First-principles data

compound, symmetry, case, method, remark, result
W2MoS4Se2, -, freestanding sheet, GFN1-xTB (tight binding), doubtful, hole mass (harmonic mean over directions) 0.845 m_e
HfSn3O8, No. 25, -, vdW-DF-cx, doubtful, hole mass (harmonic mean over directions) 2.266 m_e
GeSiO4, No. 8, (100) plane strained biaxially by -1%, PBE, doubtful, hole mass (harmonic mean over directions) 4.475 m_e
Ca3Zr2HfO9, No. 164, -, PBE, -, hole mass (harmonic mean over directions) 1.417 m_e
AgAlSSe, No. 9, (010) plane strained biaxially by +1.5%, PBE, -, "hole mass (harmonic mean over directions) 0.502 m_e; energy relative to the unstrained cell 2.842 meV/atom; mean in-plane stress, positive in tension 1.333 GPa"
LuVS4, I41/amd, -, RPBE, -, hole mass (harmonic mean over directions) 1.175 m_e
WMoO6, No. 26, -, rev-vdW-DF2, -, hole mass (harmonic mean over directions) 1.741 m_e
ZrSnS4, -, freestanding sheet, PBEsol, doubtful: the gap is so narrow that the bands may be inverted, hole mass (harmonic mean over directions) 0.317 m_e